Computed values

Task: estimate the HSE06+D3(BJ) result for Ge incorporated on the Pt sublattice in sudovikovite (PtSe2) (sublattice concentration 1/9) (remark: doubtful: it relaxed to a cell whose proportions differ from the given one's by over 8%).
Answer: density of states N(E) averaged over approximately EF ± 0.4 eV 0.156 states/eV per atom

Q: What does hybrid DFT (HSE06) give for the (100) CsCuF3 surface in I4/mcm, No. 140 (film 9.7 angstroms in thickness) (remark: doubtful)?
A: The density of states N(E) averaged over approximately EF ± 0.2 eV is 0.174 states/eV per atom.

Q: What does hybrid DFT (HSE06) give for Cd incorporated on the Lu sublattice in Sr2LuBiO6 in C2/m, No. 12 (sublattice concentration 1/4)?
A: The computed maximum gap around the Fermi energy is 2.638 eV, the computed energy of the lowest unoccupied state relative to the highest occupied state is 0.000 eV, the net magnetic moment of the simulation cell (spin only) is 1 Bohr magnetons and the highest spin moment of any atom is 0.150 Bohr magnetons.

Task: estimate the PET-MAD-S 1.6 (machine-learned potential) result for Sb incorporated on the Pb sublattice (next to 1 S and 5 Te) in Pb6STe5 in P-1, No. 2 (sublattice concentration 1/12).
Answer: substitutional energy 1.4 eV